With MS-PBEl, we obtain for monoclinic Co2Y4Mg3 (#10) (uniaxial strain ε = +1.5% along [100]) a DOS within ~0.2 eV of E_F of 0.779 states/eV per atom.

With rev-vdW-DF2, we obtain for rhombohedral Ga4N2PSb (#160) a DOS within ~0.2 eV of E_F of 0.188 states/eV per atom.

Calculations on cubic AuGeSb (#216) (uniaxial strain ε = +2% along [110]) with r2SCAN-L yield a DOS within ~0.2 eV of E_F of 0.282 states/eV per atom, a Fermi-surface average of v_F of 7.229 10⁵ m/s, an E_strain of 0.826 meV atom⁻¹ and a uniaxial stress (+ tensile, − compressive) of 0.604 GPa.

With revTPSS, we obtain for Zr2Ti2CN3 (R3m) a DOS within ~0.2 eV of E_F of 0.349 states/eV per atom.